First-principles data

When AlSbO4 (P3121, No. 152) is calculated with DFT (PBE) (remark: doubtful), the hole effective mass mh* harmonically averaged over directions is 5.958 m_e.